cubic cesium sodium niobium bromide (Cs2NaNbBr6) [Fm-3m] by r²SCAN+rVV10 → E_f -1.63 eV atom⁻¹